Relaxed structures from a DFT study of the step Si-H* + Mo(NtBu)2(NMe2)2 → Si-Mo(NtBu)2(NMe2)* + HNMe2 on Si(100)-(2×1), with one H on each dimer atom

They can include metastable forms, forms that only their symmetry keeps from distorting, and reference structures, such as a clean host or a free molecule. Many lattices were held, and may come from another functional. Learned potentials proposed many of the starting structures, and made any amorphous part.

A slab (10 C, 47 H, 1 Mo, 3 N and 56 Si atoms), relaxed in r2SCAN+rVV10 with the first 32 atoms held:
117
Lattice="10.8715 0 0 0 10.8715 0 0 0 25" pbc="T T F"
H 0.806 0.806 4.755
H 6.239 0.804 4.75
H 1.912 1.912 4.755
H 7.35 1.914 4.75
H 3.524 3.524 4.755
H 8.957 3.522 4.75
H 4.63 4.63 4.755
H 10.068 4.632 4.75
H 0.804 6.239 4.75
H 6.242 6.242 4.755
H 7.348 7.348 4.755
H 1.914 7.35 4.75
H 3.522 8.957 4.75
H 8.959 8.959 4.755
H 4.632 10.068 4.75
H 10.066 10.066 4.755
Si 0 0 5.678
Si 5.436 0 5.678
Si 2.718 2.718 5.678
Si 8.154 2.718 5.678
Si 0 5.436 5.678
Si 5.436 5.436 5.678
Si 2.718 8.154 5.678
Si 8.154 8.154 5.678
Si 4.077 1.359 7.037
Si 9.513 1.359 7.037
Si 1.359 4.077 7.037
Si 6.795 4.077 7.037
Si 4.077 6.795 7.037
Si 9.513 6.795 7.037
Si 1.359 9.513 7.037
Si 6.795 9.513 7.037
Si 8.131 0.026 8.391
Si 5.463 2.692 8.39
Si 10.845 2.74 8.389
Si 8.176 5.414 8.397
Si 2.695 5.46 8.389
Si 0.02 8.132 8.391
Si 5.411 8.175 8.39
Si 2.744 10.848 8.393
Si 1.353 1.356 9.659
Si 4.081 4.077 9.656
Si 6.793 6.802 9.67
Si 9.512 9.517 9.664
Si 6.801 1.363 9.834
Si 9.509 4.069 9.834
Si 1.356 6.794 9.825
Si 4.083 9.511 9.832
Si -0.001 -0.001 10.984
Si 2.71 2.724 10.957
Si 5.442 5.426 10.977
Si 8.141 8.179 10.981
Si 10.867 5.434 11.22
Si 2.714 8.152 11.222
Si 5.452 10.868 11.23
Si 8.16 2.71 11.25
Si 3.995 1.434 12.428
Si 9.427 6.879 12.439
Si 9.59 1.261 12.492
Si 1.436 4.004 12.46
Si 6.719 4.148 12.488
Si 4.152 6.716 12.45
Si 6.903 9.478 12.51
Si 1.277 9.576 12.47
Si 2.223 0.503 13.659
Si 0.523 2.204 13.671
Si 4.907 3.208 13.664
Si 3.225 4.931 13.676
Si 7.637 5.972 13.669
Si 5.931 7.667 13.656
Si 10.339 8.658 13.667
Si 8.67 10.403 13.817
H 5.232 2.767 15.049
H 5.518 8.003 15.049
H 10.728 8.181 15.023
H 2.636 0.15 15.053
H 0.182 2.566 15.076
H 2.851 5.305 15.074
H 8.021 5.657 15.076
H 9.151 3.864 15.997
H 6.636 3.988 16.258
H 1.413 9.388 16.404
Mo 8.325 10.828 16.375
N 7.892 1.62 16.734
H 4.818 9.41 16.725
H 5.38 0.222 16.765
H 1.136 1.002 16.975
N 6.892 9.646 16.968
C 9.211 3.643 17.065
H 6.422 7.6 17.081
N 9.835 10.316 17.093
H 10.128 3.079 17.245
C 5.53 10.103 17.194
C 6.719 3.673 17.299
H 8.139 7.988 17.306
H 0.538 8.17 17.346
C 1.057 9.13 17.403
C 7.987 2.841 17.509
C 7.123 8.322 17.521
H 5.828 3.095 17.557
H 9.264 4.59 17.612
H 6.752 4.568 17.929
C 0.125 10.219 17.945
C 0.867 0.685 17.986
H 1.922 9.023 18.065
H 5.305 10.139 18.271
H 0.241 1.459 18.437
H 1.782 0.593 18.578
H 6.968 8.323 18.611
C 8.106 2.463 18.99
H 9.003 1.861 19.157
H 7.236 1.88 19.305
H 9.999 8.871 19.324
C 10.517 9.833 19.35
H 8.167 3.363 19.608
H 9.829 10.586 19.741
H 0.499 9.75 20.03

A slab (10 C, 47 H, 1 Mo, 3 N and 56 Si atoms), relaxed in rev-vdW-DF2 with the first 32 atoms held:
117
Lattice="10.8715 0 0 0 10.8715 0 0 0 25" pbc="T T F"
H 0.806 0.806 4.755
H 6.239 0.804 4.75
H 1.912 1.912 4.755
H 7.35 1.914 4.75
H 3.524 3.524 4.755
H 8.957 3.522 4.75
H 4.63 4.63 4.755
H 10.068 4.632 4.75
H 0.804 6.239 4.75
H 6.242 6.242 4.755
H 7.348 7.348 4.755
H 1.914 7.35 4.75
H 3.522 8.957 4.75
H 8.959 8.959 4.755
H 4.632 10.068 4.75
H 10.066 10.066 4.755
Si 0 0 5.678
Si 5.436 0 5.678
Si 2.718 2.718 5.678
Si 8.154 2.718 5.678
Si 0 5.436 5.678
Si 5.436 5.436 5.678
Si 2.718 8.154 5.678
Si 8.154 8.154 5.678
Si 4.077 1.359 7.037
Si 9.513 1.359 7.037
Si 1.359 4.077 7.037
Si 6.795 4.077 7.037
Si 4.077 6.795 7.037
Si 9.513 6.795 7.037
Si 1.359 9.513 7.037
Si 6.795 9.513 7.037
Si 8.132 0.026 8.402
Si 5.463 2.692 8.401
Si 10.845 2.739 8.401
Si 8.175 5.415 8.41
Si 2.696 5.46 8.4
Si 0.02 8.133 8.402
Si 5.412 8.174 8.402
Si 2.743 10.848 8.406
Si 1.35 1.354 9.684
Si 4.081 4.076 9.678
Si 6.793 6.802 9.696
Si 9.512 9.517 9.688
Si 1.356 6.794 9.843
Si 6.802 1.362 9.854
Si 9.509 4.067 9.854
Si 4.085 9.51 9.853
Si 2.709 2.724 10.99
Si 5.443 5.422 11.012
Si 8.139 8.182 11.018
Si 10.87 10.868 11.022
Si 10.867 5.433 11.248
Si 2.715 8.15 11.249
Si 8.162 2.706 11.281
Si 5.455 10.866 11.26
Si 9.586 1.257 12.539
Si 3.997 1.43 12.465
Si 1.434 4.005 12.501
Si 6.722 4.141 12.531
Si 4.15 6.716 12.49
Si 9.43 6.876 12.478
Si 1.279 9.569 12.514
Si 6.905 9.484 12.56
Si 2.229 0.497 13.71
Si 0.523 2.204 13.723
Si 4.908 3.201 13.717
Si 3.222 4.932 13.73
Si 7.641 5.968 13.718
Si 5.928 7.667 13.706
Si 10.34 8.652 13.723
Si 8.667 10.408 13.892
H 2.653 0.137 15.113
H 0.182 2.577 15.138
H 5.24 2.749 15.11
H 2.841 5.315 15.139
H 8.034 5.65 15.135
H 5.502 8 15.11
H 10.741 8.158 15.083
H 9.164 3.89 16.069
H 6.629 4.008 16.326
H 1.431 9.374 16.472
Mo 8.323 10.836 16.458
H 5.368 0.241 16.838
N 7.896 1.64 16.821
H 4.799 9.418 16.777
H 1.164 1.001 17.026
C 9.222 3.67 17.145
N 6.882 9.65 17.05
H 6.406 7.593 17.151
N 9.845 10.317 17.171
H 10.146 3.103 17.33
C 5.513 10.11 17.264
C 6.719 3.704 17.378
H 8.134 7.983 17.399
H 0.544 8.156 17.428
C 1.071 9.121 17.481
C 7.991 2.868 17.594
C 7.108 8.319 17.604
H 5.821 3.127 17.652
H 9.276 4.627 17.692
C 0.893 0.691 18.048
H 6.757 4.614 18.001
C 0.142 10.223 18.022
H 1.944 9.011 18.146
H 5.273 10.138 18.348
H 0.27 1.479 18.498
H 1.818 0.599 18.642
H 6.937 8.318 18.701
C 8.109 2.498 19.083
H 9.013 1.895 19.261
H 7.232 1.913 19.405
H 10.011 8.88 19.422
C 10.538 9.847 19.438
H 8.168 3.41 19.7
H 9.851 10.612 19.832
H 0.53 9.765 20.119

A slab (10 C, 47 H, 1 Mo, 3 N and 56 Si atoms), relaxed in PBEsol with the first 32 atoms held:
117
Lattice="10.8715 0 0 0 10.8715 0 0 0 25" pbc="T T F"
H 0.806 0.806 4.755
H 6.239 0.804 4.75
H 1.912 1.912 4.755
H 7.35 1.914 4.75
H 3.524 3.524 4.755
H 8.957 3.522 4.75
H 4.63 4.63 4.755
H 10.068 4.632 4.75
H 0.804 6.239 4.75
H 6.242 6.242 4.755
H 7.348 7.348 4.755
H 1.914 7.35 4.75
H 3.522 8.957 4.75
H 8.959 8.959 4.755
H 4.632 10.068 4.75
H 10.066 10.066 4.755
Si 0 0 5.678
Si 5.436 0 5.678
Si 2.718 2.718 5.678
Si 8.154 2.718 5.678
Si 0 5.436 5.678
Si 5.436 5.436 5.678
Si 2.718 8.154 5.678
Si 8.154 8.154 5.678
Si 4.077 1.359 7.037
Si 9.513 1.359 7.037
Si 1.359 4.077 7.037
Si 6.795 4.077 7.037
Si 4.077 6.795 7.037
Si 9.513 6.795 7.037
Si 1.359 9.513 7.037
Si 6.795 9.513 7.037
Si 8.129 0.027 8.391
Si 5.464 2.69 8.39
Si 10.844 2.742 8.39
Si 8.176 5.415 8.399
Si 2.692 5.462 8.387
Si 0.021 8.132 8.39
Si 5.41 8.178 8.39
Si 2.744 10.847 8.396
Si 1.35 1.356 9.661
Si 4.078 4.076 9.651
Si 6.796 6.808 9.671
Si 9.511 9.517 9.662
Si 6.799 1.361 9.836
Si 9.509 4.069 9.835
Si 1.357 6.796 9.824
Si 4.086 9.514 9.836
Si 10.861 0.002 10.986
Si 2.712 2.722 10.959
Si 5.437 5.432 10.968
Si 8.143 8.184 10.992
Si 8.161 2.705 11.247
Si 10.867 5.438 11.217
Si 2.714 8.156 11.22
Si 5.458 10.865 11.239
Si 3.997 1.432 12.433
Si 4.153 6.722 12.446
Si 9.434 6.88 12.445
Si 9.579 1.255 12.501
Si 1.435 4.007 12.452
Si 6.716 4.148 12.465
Si 6.916 9.485 12.526
Si 1.272 9.577 12.462
Si 2.211 0.508 13.649
Si 0.52 2.207 13.659
Si 4.906 3.221 13.651
Si 3.227 4.932 13.662
Si 7.636 5.962 13.653
Si 5.942 7.659 13.65
Si 10.336 8.669 13.671
Si 8.671 10.409 13.861
H 10.753 8.201 15.038
H 2.605 0.148 15.063
H 0.178 2.572 15.081
H 5.252 2.809 15.056
H 2.855 5.304 15.076
H 8.009 5.613 15.073
H 5.537 7.986 15.066
H 9.134 3.867 16.076
H 6.625 3.907 16.319
Mo 8.335 10.783 16.433
H 1.429 9.36 16.456
H 4.834 9.391 16.689
H 5.405 0.209 16.842
N 7.916 1.571 16.825
H 1.146 0.962 17.001
H 6.46 7.547 17.038
N 6.903 9.606 17.023
C 9.214 3.608 17.144
C 5.54 10.058 17.224
N 9.842 10.259 17.153
H 10.143 3.034 17.289
C 6.725 3.614 17.376
H 8.159 7.963 17.42
H 0.56 8.129 17.415
C 1.073 9.104 17.467
C 7.999 2.795 17.591
C 7.114 8.276 17.558
H 5.832 3.033 17.66
H 9.281 4.545 17.723
C 0.861 0.661 18.023
H 6.757 4.531 17.99
C 0.134 10.188 18.002
H 1.949 9.006 18.133
H 5.273 10.034 18.303
H 0.215 1.446 18.451
H 1.776 0.592 18.637
H 6.863 8.244 18.64
C 8.125 2.432 19.075
H 9.036 1.837 19.25
H 7.254 1.839 19.402
H 10.018 8.845 19.407
C 10.538 9.817 19.414
H 8.178 3.348 19.689
H 9.845 10.579 19.806
H 0.533 9.745 20.093
